DFT results

Calculations on Mo₃WGe₄Si₄ in I4mm with PET-OMat-S (machine-learned potential) yield a B0 of 177 GPa.
With PBEsol, we obtain for magnesium metavanadate (110) in C2/m (6.5 Å slab) a surface formation energy of 0.48 J/m².
With vdW-DF-C09, we obtain for Si substituting for P in Y2PF3 in Cmmm (1 in 4) a total magnetic moment per cell of 1 Bohr magnetons and a maximum spin magnetic moment on a single atom of 0.687 Bohr magnetons.
Calculations on ordered Cd₀.₅Hg₀.₅Te (11-20) in P3m1 (9.2 Å slab) with HSE06+D3(BJ) yield an ionisation energy of 5.66 eV.
Calculations on Mg₃NiO₄ in Pm-3m with rigid-ion Morse (force field) (remark: not the ground state) yield a volume of 9.4 Å3/atom.
Calculations on aluminium monoxycarbide (11-20) in P-6m2 (8.6 Å slab) with r2SCAN+rVV10 (remark: doubtful: it includes the strain energy of another functional's geometry) yield a surface formation energy of 1.58 J/m².
Calculations on a sheet of AlN in P-6m2 (2 layers) with rVV10 yield a cleaving energy of 0.57 J/m².
Calculations on a (10-10)-cut slab of gallium mononitride (approx. thickness 8 Å, B instead of the outermost Ga) with PBEsol yield a nearest-neighbor distance averaged over all atoms of 1.723 Å, an out-of-plane distance between the outermost atoms of 5.676 Å and a distance from a substituent to the closest unsubstituted atom of the slab of 1.391 Å.
With r2SCAN, we obtain for alpha-elemental chromium a unit-cell edge length a of 2.820 Å, a volumetric mass density of 7.701 g/cm^3, a nearest-neighbor distance averaged over all atoms of 2.442 Å and a minimum nearest-neighbour distance of 2.442 Å. In the lab, it shows a = 2.88 Å (bcc, 298 K) and a density of 7.19 g/cm³ (wrought metal).
Calculations on substitutional P (PC) (site 1 of 2) in 2H graphite (carbon) (substitution level 1/36) with LDA (remark: doubtful: the moment doesn't fit the electron count, so bands are partly filled on this k-mesh) yield a total magnetic moment per cell of 0.632 Bohr magnetons and a maximum spin magnetic moment on a single atom of 0.130 Bohr magnetons.
With PBEsol, we obtain for the (010) surface of Pt3S2Se4 in C2/m (16.7 Å film) a surface formation energy of 1.22 J/m².
Calculations on Zn₂InGaAl₂O₈ in C2/m with PBEsol yield a ΔEf of -2.20 eV atom⁻¹.